Computed values

| Compound | Space group | Functional | Cell volume per atom [Å3/atom] |
|---|---|---|---|
| cubic Fe7Co9 | Pm-3m, cubic | r²SCAN | 11.4 |
| Ba3NiP2 | Pnma | r²SCAN+rVV10 | 28.1 |
| orthorhombic AcTh2Ru3 | Pmmn, orthorhombic | r²SCAN | 23.3 |
| orthorhombic HfSi2N4 | Pnma, orthorhombic | r²SCAN | 8.7 |